Simulation summary

ωB97M-V/SMD//B3LYP-D4 with no outer waters predicts that the aqueous species Hf(C3H2O4)2(OH)(H2O)2⁻ (pentagonal bipyramidal, singlet, ligand bound by 4 carboxyl O; ligand, in any protonation state: malonate) has a HOMO energy of -9.996 eV, a LUMO eigenvalue (state may have diffuse character) of 0.688 eV, a solvation energy ΔE_solv in implicit solvent of -332.1 kJ/mol and a total dipole moment (COM origin) of 11.10 D.